Computed values

r2SCAN+rVV10 gives the reaction O-H* + SiMe3(NMe2) → O-SiMe3* + HNMe2 (first ligand exchange) on α-cristobalite SiO2(101) with 2.4 OSiMe3 and 2.4 OH per nm² (1.63 nm² supercell) a length of the new Si-O bond in the product of 1.66 Å.
r2SCAN+rVV10 predicts that the reaction O-H* + SiH(NMe2)3 → O-SiH(NMe2)2* + HNMe2 (first ligand exchange) on Si(100)-(2×1) fully terminated by H–Si–Si–OH dimers, all oriented the same way along the row (cell area 1.18 nm²) has a length of the new Si-O bond in the product of 1.63 Å.
r2SCAN+rVV10 gives the reaction SiPh(OMe)3 → SiPh(OMe)2* + OMe* (SiPh(OMe)3 = trimethoxy(phenyl)silane) on a-HfO2 slab with 6.7 surface OH per nm² (surface cell area 1.19 nm²) (remark: one patch of a glass that a learned potential made; other bonds change too) a length of the new Si-O bond in the product of 1.62 Å and a length of the new O-Hf bond in the product of 2.02 Å.
r2SCAN+rVV10 predicts that the reaction O-H* + APTES → O-Si(OEt)2(C3H8N)* + EtOH (APTES = (3-aminopropyl)triethoxysilane) on amorphous Al2O3 with 7.2 OH per nm² (1.11 nm² cell) (remark: one patch of a glass that a learned potential made; the slab has a lower form) has a length of the new Si-O bond in the product of 1.60 Å.